Simulation summary

According to SevenNet-0 (machine-learned potential), a (100) slab of YNbN2 in #62 (5.6 Å thin film) has a surface energy of 1.79 J/m2. At the r2SCAN level, a neutral vacant yttrium site in YInAl2N4 in #82 (periodic cell with 40 atoms) shows a mean outward shift of the defect site's first shell of neighbours of 0.139 Å and a largest shift of a host atom of 0.139 Å. At the PBEsol level, Al substituting for B (site 1 of 3) in NbVMo2B4 in Amm2 (1 in 12) shows a substitution energy of 3.09 eV. At the PBEsol level, RuRh2Co2Al5 in #8 shows a volume of 12.4 Å³/atom. According to r2SCAN+rVV10, a (100) slab of LiAgMoO4 in #82 (12.6 Å thin film) has a surface energy of 0.44 J/m2. At the PET-MAD-S 1.6 (machine-learned potential) level, Sr3NBi in #221 shows a shear modulus (Hill average) of 36.56 GPa, a Young's modulus (Hill average) of 86.42 GPa, an elastic constant C11 of 93.96 GPa, an elastic constant C12 of 20.91 GPa, an elastic constant C44 of 36.58 GPa and a Poisson's ratio (Hill average) of 0.182. At the PBEsol level, LaPt4 in #139 shows a density of states within about 0.4 eV of the Fermi level of 1.033 states/eV per atom, a shear modulus (Hill average) of 25.00 GPa, a Young's modulus (Hill average) of 71.50 GPa, an elastic constant C11 of 233.8 GPa, an elastic constant C12 of 164.4 GPa and an elastic constant C13 of 133.3 GPa. At the HSE06 level, a neutral tantalum antisite on the gallium site in TaRhCuGa in #216 (32-atom supercell, referenced to the pure elements) (remark: doubtful: it includes the strain energy of another functional's geometry) shows a formation energy of 2.81 eV. According to HSE06, a two-dimensional crystal of Ge4S6TeSe has a calculated band gap of 0.00 eV. At the PBEsol level, MgIrZn in #107 shows a volume of 14.7 Å³/atom. According to PBEsol, a (101) slab of SrGaAlSe4 in #125 (7.2 Å thin film) has an electron affinity of 3.73 eV. According to r2SCAN, zirconium substituting for mercury in Cu2HgSnTe4 in #121 (site fraction 1/4) has a lattice constant a of 6.288 Å, a lattice constant c of 12.38 Å, a mean distance from the doped site to its 4 nearest neighbours of 2.773 Å and a change in volume per atom of 1.050 %. At the LDA level, a (100) slab of CrRu2 in #62 (5.1 Å thin film) shows a calculated band gap of 0.00 eV. At the LDA level, iodine substituting for sulfur (site 2 of 2) in 4H-SnS2 in #186 (site fraction 1/16) (remark: doubtful: it includes the strain energy of another functional's geometry) shows a substitution energy of 0.12 eV. At the PBEsol level, a neutral gold antisite on the titanium site (13-fold site) in Ti4MnAu3 in #123 (periodic cell with 32 atoms) (remark: doubtful) shows a net spin moment of the cell of 4.73 μB and a largest spin moment on one atom of 0.510 μB. At the HSE06 level, Mg8N4H3F in #166 shows a density of 2.559 g/cm³, a mean distance to the nearest neighbour of 2.162 Å, a lattice constant a of 6.299 Å, a lattice constant c of 15.43 Å, a mean distance from F to its 6 nearest neighbours of 2.382 Å and a mean distance from H to its 6 nearest neighbours of 2.386 Å.